First-principles data

Q: What does GGA-PBE give for Ga5AlP6 (space group P3m1) (+1% biaxial strain in the (0001) plane) (remark: doubtful)?
A: The static dielectric constant ε$_0$ is 12.4.

Task: estimate the GGA-PBE result for InGaN$_2$ (space group P4/mmm).
Answer: K$_0$ 169 GPa

Task: estimate the MACE-MPA-0 (machine-learned potential) result for Cd$_4$SnSiO$_8$ (space group F$\bar{4}$3m).
Answer: V/N 13.3 A^3/atom

Q: What does GGA-PBE give for calcium metaantimonate (space group Fm$\bar{3}$m)?
A: The crystal density is 5.211 g cm⁻³, the mean distance to the closest neighbouring atom is 2.053 Å, the lattice constant a is 7.851 Å and the average distance from the Sb site to its 6 nearest neighbors is 1.963 Å.

Task: estimate the r²SCAN result for Ba$_2$HfZrO$_6$ (space group P4/mmm).
Answer: crystal density 7.255 g cm⁻³, mean distance to the closest neighbouring atom 2.259 Å, lattice constant a 5.918 Å, c-axis length 4.185 Å and average distance from the Ba site to its 4 nearest neighbors 2.959 Å

Q: What does PBE+U give for AgPtCrF$_6$ (space group P31c)?
A: The ΔE$_f$ is -1.89 eV atom⁻¹.

Task: estimate the rev-vdW-DF2 result for WReTe$_4$ (space group P$\bar{6}$m2).
Answer: crystal density 9.510 g cm⁻³, mean distance to the closest neighbouring atom 2.721 Å, lattice constant a 3.591 Å, c-axis length 13.76 Å and average distance from the W site to its 6 nearest neighbors 2.747 Å

Task: estimate the r²SCAN+D3(BJ) result for K$_3$Au$_3$Bi$_2$ (space group P$\bar{6}$m2).
Answer: V/N 28.9 A^3/atom

Q: What does GGA-PBEsol give for Al$_2$ScN$_3$ (space group P3m1) (uniaxially strained by +3% along [1$\bar{1}$00]) (remark: without LO-TO splitting)?
A: The highest-frequency Γ mode without LO–TO splitting is 791 1/cm.

Q: What does GGA-PBEsol give for Fe$_2$Rh$_3$In (space group P$\bar{3}$m1) ((11$\bar{2}$0) in-plane biaxial strain of +0.5%)?
A: The lattice constant a is 4.298 Å, the c-axis length is 5.349 Å, the crystal density is 10.44 g cm⁻³, the mean distance to the closest neighbouring atom is 2.580 Å, the shortest center-to-vertex distance in the Rh coordination polyhedron is 2.547 Å and the longest Rh bond length in the first coordination shell is 3.218 Å.

Task: estimate the PET-OMAD-S (machine-learned potential) result for zinc selenogallate (space group I$\bar{4}$) (lattice fixed to that of ZnIn$_2$Se$_4$).
Answer: G$_{VRH}$ 20.94 GPa, Hill Young's modulus E$_H$ 48.46 GPa, second-order elastic constant C$_{11}$ 41.09 GPa, second-order elastic constant C$_{12}$ 14.00 GPa, second-order elastic constant C$_{13}$ 13.59 GPa and second-order elastic constant C$_{33}$ 48.06 GPa

Task: estimate the PBE+D3 result for La$_6$ZnGeC$_2$ (space group P4/mmm).
Answer: electronic density of states near the Fermi level (within about 0.2 eV) 0.912 states/eV per atom

Q: What does LDA give for Sr$_2$ZrTiO$_6$ (space group P4mm) (remark: doubtful: it includes the strain energy of another functional's geometry)?
A: The ΔE$_f$ is -3.72 eV atom⁻¹.

Task: estimate the GGA-PBEsol result for diniobium pentoxide (space group I4/mmm).
Answer: ΔE relative to Pmm2 96.19 meV/atom

Q: What does r²SCAN give for RuCo$_2$IrSi$_8$ (space group Pmmm) (P = 12 GPa)?
A: The electronic density of states near the Fermi level (within about 0.4 eV) is 0.295 states/eV per atom.

Q: What does PET-OMat-S (machine-learned potential) give for ZrSiC$_2$ (space group R3m)?
A: The G$_{VRH}$ is 54.36 GPa, the Hill Young's modulus E$_H$ is 145.8 GPa, the second-order elastic constant C$_{11}$ is 263.0 GPa, the second-order elastic constant C$_{12}$ is 81.47 GPa, the second-order elastic constant C$_{13}$ is 90.27 GPa and the second-order elastic constant C$_{33}$ is 335.4 GPa.

Q: What does r²SCAN give for Y$_2$CdP$_2$Br$_2$ (space group R3m)?
A: The V/N is 29.4 A^3/atom.

Task: estimate the PET-OMat-S (machine-learned potential) result for B2S2Te (space group I41md).
Answer: K$_0$ 74 GPa

Task: estimate the PBE+D3(BJ) result for PbHgZn$_6$S$_8$ (space group P3m1) (lattice fixed to that of CdHgZn$_6$S$_8$).
Answer: CBM effective mass 0.98 m0

Q: What does rev-vdW-DF2 give for PtSnNb$_2$Se$_8$ (space group P3m1)?
A: The ΔE$_f$ is -0.56 eV atom⁻¹.

Task: estimate the AM05 result for Mn$_2$GaSi (space group Pmn2$_1$) (spin-unpolarized) (remark: doubtful: it includes the strain energy of another functional's geometry).
Answer: total energy relative to the ferromagnetically initialized calculation 24.13 meV per Mn atom

Task: estimate the GGA-PBEsol result for Nb$_2$RuCu (space group P4/mmm).
Answer: lowest ω$_{opt}$(Γ) (< 0 if imaginary) 117.8 1/cm

Q: What does GGA-PBE give for CaSrTi2O6 (space group P4mm)?
A: The lowest ω$_{opt}$(Γ) (< 0 if imaginary) is 44.08 1/cm, the ε$_∞$ (isotropic average) is 5.714, the isotropically averaged refractive index n(λ → ∞) is 2.390 and the birefringence Δn (n$_e$ − n$_o$) is -0.137.

Task: estimate the GGA-PBEsol result for Co$_3$Ni$_3$P$_2$As$_4$ (space group Cm) (under biaxial strain of +1.6% in the (010) plane, other dimensions fixed) (remark: doubtful).
Answer: strain energy per atom 7.124 meV/atom